DFT results

Formula & System & Functional & Remark & Result \\
\hline
a-InGaZnO4 (low density, 5.53 g/cc) & O atom (bonded to 2 Ga and 1 Zn at 1.86 to 1.96 Å), defect-free, melt-quenched sample 4 & r2SCAN with semicore states & such values missed their lab check; a learned potential made the glass & C_Q (e²qQ/h) of ¹⁷O 5.59 MHz \\
amorphous phase of In-Ga-Zn-O with 1:1:4 cation stoichiometry & O atom (bonded to 1 Ga and 2 Zn at 1.85 to 1.97 Å), defect-free, melt-quenched sample 2 & LAK on r2SCAN geometries & such values missed their lab check; a learned potential made the glass & C_Q (e²qQ/h) of ¹⁷O 4.35 MHz \\
amorphous phase of In-Ga-Zn-O with 1:1:2 cation stoichiometry & O atom (bonded to 2 In and 2 Zn; 3.62 Å from the defect) at an O vacancy holding two H (charge +2; as one H on metal and a hydroxyl; the missing O was bonded to 3 In and 1 Zn; nearest metals Zn at 1.9 Å, In at 2.0 Å, In at 2.3 Å, In at 2.9 Å and Zn at 3.7 Å) & HSE06 on r2SCAN geometries & such values missed their lab check; a learned potential made the glass & C_Q (e²qQ/h) of ¹⁷O 2.47 MHz \\
amorphous phase of In-Ga-Zn-O with 1:3:2 cation stoichiometry & O atom (bonded to 1 In and 2 Ga; 3.39 Å from the defect) at an O vacancy holding one H (charge -1; as H on metal; the missing O was bonded to 2 In, 1 Ga and 1 Zn; nearest metals Ga at 1.8 Å, In at 1.9 Å, Zn at 2.6 Å, In at 3.0 Å and Ga at 3.6 Å) & HSE06 on r2SCAN geometries & such values missed their lab check; a learned potential made the glass; it may ionize in a larger cell; metals trap two of the electrons, and in HSE06 such forms are almost never as stable as charge +1 & C_Q (e²qQ/h) of ¹⁷O 4.91 MHz \\
amorphous In-Ga oxide (In:Ga = 1:1) & O atom (bonded to 1 In and 2 Ga; 3.74 Å from the defect) at interstitial H (charge -1; as a hydroxyl; nearest metals Ga at 2.5 Å, Ga at 2.5 Å, Ga at 2.5 Å, In at 2.5 Å and Ga at 3.1 Å) & HSE06 on r2SCAN geometries & such values missed their lab check; a learned potential made the glass; metals trap two of the electrons, and in HSE06 such forms are almost never as stable as charge +1; includes a lasting rearrangement of the glass & C_Q (e²qQ/h) of ¹⁷O 6.22 MHz \\
amorphous In-Ga-Zn oxide (In:Ga:Zn = 2:1:1) & O atom (bonded to 3 In and 1 Zn; to 2 In and 1 Zn without the defect; 3.63 Å from the defect) at interstitial H (charge -1; as a hydroxyl; nearest metals In at 2.7 Å, In at 2.8 Å, In at 2.9 Å, Ga at 2.9 Å and Ga at 2.9 Å) & HSE06 on r2SCAN geometries & such values missed their lab check; a learned potential made the glass; metals trap two of the electrons, and in HSE06 such forms are almost never as stable as charge +1; includes a lasting rearrangement of the glass; the sign means little, as η is near 1 & C_Q (e²qQ/h) of ¹⁷O 3.00 MHz \\
amorphous phase of In-Ga-Zn-O with 5:1:3 cation stoichiometry & O atom (bonded to 1 In, 1 Ga and 1 Zn; 2.84 Å from the defect) at an O vacancy holding one H (charge +1; as H on metal; the missing O was bonded to 2 In, 1 Ga and 1 Zn; nearest metals Ga at 2.0 Å, In at 2.3 Å, In at 2.5 Å, Zn at 2.5 Å and In at 3.4 Å) & HSE06 on r2SCAN geometries & such values missed their lab check; a learned potential made the glass & C_Q (e²qQ/h) of ¹⁷O 5.09 MHz \\
amorphous phase of In-Ga-Zn-O with 4:2:3 cation stoichiometry & O atom (bonded to 1 In and 2 Ga; 3.28 Å from the defect) at interstitial H (charge -1; as a hydroxyl; nearest metals Zn at 2.5 Å, Zn at 2.5 Å, In at 2.6 Å, In at 2.9 Å and In at 3.0 Å) & DFT-r2SCAN & such values missed their lab check; a learned potential made the glass; it may ionize in a larger cell; metals trap two of the electrons, and in HSE06 such forms are almost never as stable as charge +1 & C_Q (e²qQ/h) of ¹⁷O 4.93 MHz; asymmetry parameter η of the electric field gradient tensor 0.13 \\
amorphous phase of In-Ga-Zn-O with 10:1:1 cation stoichiometry & O atom (bonded to 3 In; 3.89 Å from the defect) at an O vacancy (charge 0; the missing O was bonded to 3 In; nearest metals In at 1.8 Å, In at 2.3 Å, In at 2.3 Å, In at 3.1 Å and In at 3.6 Å) & LAK on r2SCAN geometries & such values missed their lab check; a learned potential made the glass; it may ionize in a larger cell & C_Q (e²qQ/h) of ¹⁷O 5.01 MHz \\
amorphous form of In2O3 & O atom (bonded to 4 In at 2.14 to 2.30 Å), defect-free, melt-quenched sample 1 & r2SCAN with semicore states & such values missed their lab check; a learned potential made the glass & C_Q (e²qQ/h) of ¹⁷O 1.01 MHz \\
amorphous phase of In-Ga-Zn-O with 3:1:2 cation stoichiometry & O atom (bonded to 2 In and 2 Zn; to 2 In and 1 Zn without the defect; 3.93 Å from the defect) at interstitial H (charge +1; as a hydroxyl; nearest metals Zn at 2.3 Å, Zn at 2.3 Å, In at 2.6 Å, In at 2.9 Å and In at 3.0 Å) & DFT-r2SCAN & such values missed their lab check; a learned potential made the glass & C_Q (e²qQ/h) of ¹⁷O -2.51 MHz; asymmetry parameter η of the electric field gradient tensor 0.57 \\